Simulation summary

DFT-PBE gives Hf2ZrTiO8 (Pmm2) (-2% isotropic strain within the (001) plane) a calculated band-gap energy of 3.5 eV.